DFT results

## orthorhombic PdNi₆AgIn₄ (Pmm2, No. 25)
LDA results
remark: doubtful: it includes the strain energy of another functional's geometry
enthalpy of formation: 0.1 eV/atom

## trigonal InGaAlN₃ (P3m1, No. 156)
PET-OMAD-S+D3(BJ) (machine-learned potential) results
enthalpy of formation: -0.7 eV/atom